Simulation summary

Q: What does LDA give for Pt on the Ir site in Sr₂IrCoSi₂ [P-4m2] (1 in 4)?
A: The density of states within about 0.4 eV of the Fermi level is 0.555 states/eV per atom.

Q: What does r2SCAN+rVV10 give for Sc₃RhPt₃ [R-3]?
A: The density of states within about 0.4 eV of the Fermi level is 0.469 states/eV per atom.

Q: What does MS-PBEl give for V₁₂Ga₃Sn [Pmmm]?
A: The density of states within about 0.4 eV of the Fermi level is 1.286 states/eV per atom.

Q: What does r2SCAN+SOC give for PdGeTe [P2₁3]?
A: The density of states within about 0.4 eV of the Fermi level is 0.298 states/eV per atom.

Q: What does LDA give for delta1-MoN?
A: The density of states within about 0.4 eV of the Fermi level is 0.552 states/eV per atom.

Task: estimate the WC result for a neutral Ge vacancy (site 2 of 2) in SnSi3C2Ge2 [P3m1] (32-atom cell).
Answer: density of states within about 0.4 eV of the Fermi level 0.169 states/eV per atom

Task: estimate the TASK result for Os substituting for Ru in La3Ru [Pnma] (1 in 8).
Answer: density of states within about 0.4 eV of the Fermi level 0.924 states/eV per atom

Task: estimate the sX-LDA result for Pb on the In site in NaCl-type InAs (1 in 16).
Answer: density of states within about 0.4 eV of the Fermi level 0.489 states/eV per atom

Task: estimate the HISS result for ScZrN2 [R-3m].
Answer: density of states within about 0.4 eV of the Fermi level 0.177 states/eV per atom

Q: What does r2SCAN+SOC give for a neutral W vacancy (next to 4 S and 2 Se) in TaW3S7Se [Pm] (24-atom cell)?
A: The density of states within about 0.4 eV of the Fermi level is 0.359 states/eV per atom.

Q: What does r2SCAN+rVV10 give for Ag₂Cu₃NiSn₂ [Pm]?
A: The density of states within about 0.4 eV of the Fermi level is 0.351 states/eV per atom.

Q: What does r²SCAN give for Al on the Ga site in GaSiTe₄ [I-4] (1 in 8)?
A: The density of states within about 0.4 eV of the Fermi level is 0.617 states/eV per atom.